Simulation summary

* amorphous InGaZnO4 (cooled at 3 K/ps), Ga atom (neighbours O at 1.84, 1.85, 1.85 and 1.88 Å; nearest metal Zn at 2.92 Å; 2.62 Å from the defect) at interstitial H (charge 0; as H on metal; nearest metals Zn at 1.7 Å, Ga at 2.1 Å, Ga at 2.6 Å, In at 2.9 Å and In at 3.3 Å): LAK on r²SCAN geometries (remark: a learned potential made the glass; the structure isn't a minimum in HSE06; the isotropic part lacks core polarization; this form is never the stable one in HSE06) isotropic average Tr(A)/3 of the ⁶⁹Ga hyperfine tensor -36.8 MHz, ⁶⁹Ga hyperfine tensor eigenvalue closest to zero -35.8 MHz, principal ⁶⁹Ga hyperfine coupling constant of intermediate magnitude -37.1 MHz, principal ⁶⁹Ga hyperfine coupling constant of largest magnitude -37.5 MHz
* glassy Ga2O3, Ga atom (neighbours O at 1.85, 1.88 and 1.93 Å; H at 2.05 Å; nearest metal Ga at 3.09 Å; 1.83 Å from the defect) with the most spin in its sphere at an O vacancy holding one H (charge 0; as H on metal; the missing O was bonded to 3 Ga; nearest metals Ga at 1.8 Å, Ga at 2.2 Å, Ga at 2.2 Å, Ga at 3.0 Å and Ga at 3.2 Å): LAK on r²SCAN geometries (remark: not checked against measurements; a learned potential made the glass; the isotropic part lacks core polarization; this form is never the stable one in HSE06) isotropic average Tr(A)/3 of the ⁶⁹Ga hyperfine tensor 4256 MHz, ⁶⁹Ga hyperfine tensor eigenvalue closest to zero 4181 MHz, principal ⁶⁹Ga hyperfine coupling constant of intermediate magnitude 4186 MHz, principal ⁶⁹Ga hyperfine coupling constant of largest magnitude 4401 MHz